First-principles data

Calculations on an O atom (neighbours Ga at 1.86 Å (which has 4 O), In at 2.10 Å (5 O), In at 2.15 Å (5 O)) in amorphous InGaZnO$_{4}$ cooled from the melt at 270 K/ps (melt-quench model no. 1, without defects, 1 eV smearing, energy calibration from the experimental ZnO peak position) with LAK with a full core hole on r²SCAN geometries (remark: such values missed their lab check; a learned potential made the glass) yield an onset of the O K-edge absorption (where the cross-section reaches 0.25 Mb) of 531.62 eV, a centroid of the O K-edge absorption (over 528 to 548 eV) of 538.21 eV, a peak energy of the O K-edge absorption (1st of 4 peaks) of 533.1 eV, a peak energy of the O K-edge absorption (2nd of 4 peaks) of 536.8 eV, a peak energy of the O K-edge absorption (3rd of 4 peaks) of 541.1 eV and a peak energy of the O K-edge absorption (4th of 4 peaks) of 546.6 eV.